Within r2SCAN meta-GGA, Al on the Ni site at the Σ3 (112)[1-10] symmetric tilt grain boundary of CsCl-type NiAl (with 1.24 solute atoms per square nanometre) is found to have a shortest Al-Ni distance of 2.36 Å, a shortest Al-Al distance of 2.56 Å and an expansion normal to the boundary, relative to the clean one of 0.03 Å.